DFT results

With harmonic transition-state theory on optB88-vdW//rev-vdW-DF2, we obtain for the reaction Ru(C6H6)(tmm)* + O* → Ru(CH2C(CH)CH2)(C6H6)* + OH* on Ru(0001) (tmm: trimethylenemethane) (remark: the same calculation in rev-vdW-DF2 missed its lab check on barriers) a lg(k_f/s⁻¹) at 200 °C, site-normalised, unit coverages of -2.1, a lg(k_f/s⁻¹) at 300 °C, site-normalised, unit coverages of 0.4, a lg(k_f/s⁻¹) at 400 °C, site-normalised, unit coverages of 2.2 and a log10 of the reverse rate constant in s⁻¹ at 300 °C, per site at unit coverages of -15.5.